{"compound": "Cu2O(100) with 5.6 bridging OH per nm² (a model of copper's native oxide)", "system": "reaction O-H* + CoCp2 → O-Co(C5H5)* + CpH (CoCp2 = bis(cyclopentadienyl)cobalt), 1.43 nm² cell", "method": "rev-vdW-DF2//r²SCAN+rVV10", "remark": "not checked against measurements; its electronic state is in doubt", "reaction energy from the separated reactants to the separated products [eV]": 0.84, "energy of desorption of the volatile product [eV]": 0.73}
{"compound": "amorphous Y2Si2O7", "system": "reaction Si-O + H2O → Si-OH + H-O of one molecule with one Si-O bond, at one 1.57 Å bond picked for a low transition state, with the attacked Si bonded to 4 O, and the leaving O to 1 Si and 1 Y at an angle of 139° to the bond", "method": "r²SCAN+rVV10", "remark": "this method missed its lab check on reaction energies; a learned potential made the glass; other bonds change too; the search is unsure in glasses with a metal; the attacked bond doesn't fully break; includes a lasting rearrangement of the glass", "ΔEr with respect to the isolated gas molecule and the empty glass host (exothermic if < 0) [eV]": -0.41}
{"compound": "the reaction Co(CO)3(NO)* → Co(CO)3* + NO* on Si-terminated CoSi2(111) precovered with 16.1 Si per nm²", "system": "1.12 nm² cell", "method": "optB88-vdW//rev-vdW-DF2", "remark": "this method puts whole depositions too far uphill", "reaction energy for separately adsorbed reactants and products [eV]": 0.47}
{"compound": "the reaction MoO(OH)Cl2* → Mo(OH)Cl2* + O* on Mo/N-terminated β-Mo2N(001)", "method": "optB88-vdW//rev-vdW-DF2", "remark": "this method puts whole depositions too far uphill", "reaction energy for separately adsorbed reactants and products [eV]": 0.99}
{"compound": "amorphous TiO2 surface bearing 4.1 OH groups per nm²", "system": "reaction [C6H5N]H* + Ru(EtCp)2 → [C6H5N]Ru(EtCp)* + EtCpH (Ru(EtCp)2 = bis(ethylcyclopentadienyl)ruthenium) at a full inhibitor layer of aniline (bound by aniline + OH* → C6H6N* + H2O; 2.7 per nm²), simulation cell cross-section 1.46 nm²", "method": "HSE06-D3(BJ)//r²SCAN+rVV10", "remark": "not checked against measurements; one patch of a glass that a learned potential made; the separated products may be too high", "reaction energy from the separated reactants to the separated products [eV]": 1.47}
{"compound": "CH2OH(a) → CH2(a) + OH(a) on the platinum (111) surface", "method": "optB88-vdW//rev-vdW-DF2", "remark": "not checked against measurements", "reaction energy for separately adsorbed reactants and products [eV]": 0.64}
{"compound": "reaction SiH2OCH3* → SiHOCH3* + H* on Si-terminated ZrSi2(021) (axes c < a < b)", "method": "optB88-vdW//rev-vdW-DF2", "remark": "not checked against measurements", "reaction energy for separately adsorbed reactants and products [eV]": 0.00}
{"compound": "reaction Co(acac)* + O* → Co* + CH3C(O)2CHC(CH3)O* on Co(0001)", "system": "acac: acetylacetonate", "method": "optB88-vdW//rev-vdW-DF2", "remark": "this method puts whole depositions too far uphill", "reaction energy for separately adsorbed reactants and products [eV]": 0.94}
{"compound": "the reaction SiH2* → SiH* + H* on Ni/Si-terminated NiSi(010) (axes b < a < c)", "method": "optB88-vdW//rev-vdW-DF2", "remark": "not checked against measurements", "reaction energy for separately adsorbed reactants and products [eV]": -0.15}
{"compound": "C2H4(ads) → 2 CH2(ads) on RuAl(100) with Al termination", "method": "RPBE//rev-vdW-DF2", "remark": "not checked against measurements", "reaction energy for separately adsorbed reactants and products [eV]": 0.74}
{"compound": "loss of one H atom from adsorbed CH3CNC to the Ru(0001) surface, leaving CH2CNC* and H*", "method": "r²SCAN+rVV10//rev-vdW-DF2", "remark": "not checked against measurements", "reaction energy for separately adsorbed reactants and products [eV]": -0.26}
{"compound": "MoF2(ads) → MoF(ads) + F(ads) on Mo(110) at a F precoverage of 3.6 nm⁻²", "system": "cell cross-section 1.12 nm^2", "method": "optB88-vdW//rev-vdW-DF2", "remark": "this method puts whole depositions too far uphill", "reaction energy for separately adsorbed reactants and products [eV]": 0.24}
{"compound": "reaction NiCp(NO)* → Ni(NO)* + (Cp)* on Si-terminated NiSi2(111)", "method": "optB88-vdW//rev-vdW-DF2", "remark": "this method puts whole depositions too far uphill", "reaction energy for separately adsorbed reactants and products [eV]": 0.14}
{"compound": "reaction of adsorbed TiF4 with adsorbed AlCl3 to give adsorbed AlCl3F and adsorbed TiF3 on Al-terminated γ-TiAl(110)", "method": "optB88-vdW//rev-vdW-DF2", "remark": "this method puts whole depositions too far uphill", "reaction energy for separately adsorbed reactants and products [eV]": 0.83}
{"compound": "β-Si3N4(0001) with 6.0 OH and 6.0 NH per nm²", "system": "reaction O-H* + Ru(EtCp)(dmpd) → O-Ru(dmpd)* + EtCpH (Ru(EtCp)(dmpd) = (2,4-dimethylpentadienyl)(ethylcyclopentadienyl)ruthenium), 1.50 nm² cell", "method": "optB88-vdW//r²SCAN+rVV10", "remark": "not checked against measurements; the slab has a lower form", "final-state energy with products adsorbed, relative to reactants at infinite separation [eV]": -0.03, "reaction energy from the separated reactants to the separated products [eV]": 1.28, "energy of desorption of the volatile product [eV]": 1.31}
{"compound": "CHCHCH* → C2H2* + CH* on N/Ti-terminated TiN(100)", "method": "r²SCAN+rVV10//rev-vdW-DF2", "remark": "not checked against measurements", "reaction energy for separately adsorbed reactants and products [eV]": 1.64}